Q: What does SevenNet-0 (machine-learned potential) give for orthorhombic PtNiGeSi(100) (space group Pmn2_1) (t_film = 3.6 Å)?
A: The surface energy is 1.03 J/m².

Q: What does PET-OMAD-S (machine-learned potential) give for monoclinic ordered In0.2Ga0.8P0.6As0.4 (space group Cm)?
A: The bulk modulus is 69 GPa.

Task: estimate the DFT-r2SCAN result for cubic ordered BaZr0.5Ti0.5O3 (space group Fm-3m).
Answer: formation energy -3.48 eV per atom

Q: What does MACE-MPA-0 (machine-learned potential) give for an atomically thin sheet of rhombohedral ScSbSe2Te (space group R3m) (1L) (remark: doubtful: it includes the strain energy of another functional's geometry)?
A: The formation energy is -0.78 eV per atom.